DFT results

At the PBEsol (partly with r2SCAN force constants) + T-matrix and Boltzmann transport level, the point defect Hf<sub>C</sub> in 4H-SiC (4H, C(h) site, q = +2, Hf off-site in an interstitial-vacancy-like geometry, no phonon-carrier scattering, isotropic average) (remark: the same calculation in r2SCAN missed its lab check on dopants that give free carriers; the defect's scattering is probably a little low; from a small supercell, whose images affect the defect strongly) shows a lattice contribution to the thermal conductivity at 300 K with 1 × 10¹⁷ defects per cm³ of 417 W/(m·K), a lattice thermal conductivity (LTC) with 1 × 10^18 defects/cm^3 at T = 300 K of 364 W/(m·K), a 300 K lattice thermal conductivity at a defect density of 1E19 cm-3 of 230 W/(m·K) and a k<sub>ph</sub> (300 K, defect conc. 1e20 cm⁻³) of 88.1 W/(m·K).